Task: estimate the GGA-PBEsol result for a (110)-oriented surface of tetragonal Ta2MoPd (P4/mmm) (6.9 Å thick layer).
Answer: work function φ 4.71 eV